When Ca2CoSn2 (C2/m) is calculated with DFT (r2SCAN), the mean Bader atomic volume of calcium is 15.4 Å^3, the mean Bader atomic volume of cobalt is 20.6 Å^3 and the mean Bader atomic volume of tin is 37.8 Å^3.

We ran DFT (r2SCAN) on CaCoRu2B2 (Cmmm) and found that its mean Bader atomic volume of calcium is 12.0 Å^3, its mean Bader atomic volume of cobalt is 12.3 Å^3, its mean Bader atomic volume of ruthenium is 16.8 Å^3 and its mean Bader atomic volume of boron is 8.8 Å^3.

We ran DFT (r2SCAN) on Ba2Sr3Ag2 (C2/m) and found that its mean Bader atomic volume of barium is 44.1 Å^3, its mean Bader atomic volume of strontium is 37.4 Å^3 and its mean Bader atomic volume of silver is 55.0 Å^3.

When LiPb2CeSe4 (P2/m) is calculated with r²SCAN+rVV10, the mean Bader atomic volume of lithium is 4.4 Å^3, the mean Bader atomic volume of lead is 25.4 Å^3, the mean Bader atomic volume of cerium is 21.2 Å^3 and the mean Bader atomic volume of selenium is 35.4 Å^3.

We ran DFT (r2SCAN) on Sr2Ca (P-3m1) and found that its mean Bader atomic volume of calcium is 63.0 Å^3.

We ran DFT (r2SCAN) on MnFe2Al3 (Pmmm) and found that its mean Bader atomic volume of manganese is 15.2 Å^3, its mean Bader atomic volume of iron is 16.2 Å^3 and its mean Bader atomic volume of aluminum is 10.4 Å^3.

When CoP2O7 (P2_1) is calculated with r²SCAN+U, the mean Bader atomic volume of cobalt is 6.6 Å^3, the mean Bader atomic volume of phosphorus is 2.8 Å^3 and the mean Bader atomic volume of oxygen is 14.4 Å^3.

When Rb4U3S10 (Cmmm) is calculated with r²SCAN+rVV10, the mean Bader atomic volume of rubidium is 28.3 Å^3, the mean Bader atomic volume of uranium is 17.9 Å^3 and the mean Bader atomic volume of sulfur is 32.4 Å^3.

We ran r²SCAN+rVV10 on Ce2SiCl2 (R-3m) and found that its mean Bader atomic volume of cerium is 22.7 Å^3, its mean Bader atomic volume of silicon is 34.6 Å^3 and its mean Bader atomic volume of chlorine is 33.4 Å^3.

We ran r²SCAN+rVV10 on NaTlOsBr6 (P-31c) and found that its mean Bader atomic volume of sodium is 9.5 Å^3, its mean Bader atomic volume of thallium is 31.5 Å^3, its mean Bader atomic volume of osmium is 15.6 Å^3 and its mean Bader atomic volume of bromine is 37.4 Å^3.

We ran DFT (r2SCAN) on La2CoZn16 (R3m) and found that its mean Bader atomic volume of lanthanum is 22.2 Å^3, its mean Bader atomic volume of cobalt is 14.5 Å^3 and its mean Bader atomic volume of zinc is 15.5 Å^3.

When FrAuNpSe3 (Cmcm) is calculated with r²SCAN+rVV10, the mean Bader atomic volume of francium is 40.6 Å^3, the mean Bader atomic volume of gold is 23.8 Å^3, the mean Bader atomic volume of neptunium is 19.9 Å^3 and the mean Bader atomic volume of selenium is 32.3 Å^3.

We ran DFT (r2SCAN) on Zr5TiNi6 (C2/m) and found that its mean Bader atomic volume of zirconium is 14.7 Å^3, its mean Bader atomic volume of titanium is 9.7 Å^3 and its mean Bader atomic volume of nickel is 18.2 Å^3.

We ran DFT (r2SCAN) on TiMn (Fd-3m) and found that its mean Bader atomic volume of titanium is 13.7 Å^3 and its mean Bader atomic volume of manganese is 18.5 Å^3.

When K2CoTe3O12 (R-3m) is calculated with DFT (r2SCAN), the mean Bader atomic volume of potassium is 21.7 Å^3, the mean Bader atomic volume of cobalt is 6.6 Å^3, the mean Bader atomic volume of tellurium is 8.5 Å^3 and the mean Bader atomic volume of oxygen is 14.1 Å^3.

When Ni2Pd13 (P-1) is calculated with DFT (r2SCAN), the mean Bader atomic volume of nickel is 11.2 Å^3 and the mean Bader atomic volume of palladium is 15.0 Å^3.

When Fe2PdO (Cm) is calculated with DFT (r2SCAN), the mean Bader atomic volume of iron is 10.9 Å^3, the mean Bader atomic volume of palladium is 19.3 Å^3 and the mean Bader atomic volume of oxygen is 10.8 Å^3.

We ran DFT (r2SCAN) on Ni3Pt2 (R-3m) and found that its mean Bader atomic volume of nickel is 11.0 Å^3 and its mean Bader atomic volume of platinum is 15.8 Å^3.

When BiU2O2 (I4/mmm) is calculated with DFT (r2SCAN), the mean Bader atomic volume of bismuth is 37.4 Å^3, the mean Bader atomic volume of uranium is 20.4 Å^3 and the mean Bader atomic volume of oxygen is 12.0 Å^3.

When PuNF (P4/nmm) is calculated with DFT (r2SCAN), the mean Bader atomic volume of plutonium is 16.7 Å^3, the mean Bader atomic volume of nitrogen is 13.0 Å^3 and the mean Bader atomic volume of fluorine is 12.8 Å^3.

When BaAlF6 (Fm-3m) is calculated with DFT (r2SCAN), the mean Bader atomic volume of barium is 26.7 Å^3, the mean Bader atomic volume of aluminum is 3.0 Å^3 and the mean Bader atomic volume of fluorine is 16.9 Å^3.

When CoPt2 (I41/amd) is calculated with DFT (r2SCAN), the mean Bader atomic volume of cobalt is 10.0 Å^3 and the mean Bader atomic volume of platinum is 16.3 Å^3.

When La4AuSn (P2_1/m) is calculated with DFT (r2SCAN), the mean Bader atomic volume of lanthanum is 27.7 Å^3, the mean Bader atomic volume of gold is 37.0 Å^3 and the mean Bader atomic volume of tin is 40.7 Å^3.

When Na3LaNp2Te6 (C2/m) is calculated with r²SCAN+rVV10, the mean Bader atomic volume of sodium is 10.2 Å^3, the mean Bader atomic volume of lanthanum is 23.4 Å^3, the mean Bader atomic volume of neptunium is 23.9 Å^3 and the mean Bader atomic volume of tellurium is 49.4 Å^3.